Q: What does HSE06 give for AgAuSn (space group R-3m) (remark: doubtful: it includes the strain energy of another functional's geometry)?
A: The energy relative to the F-43m structure is 20.74 meV/atom.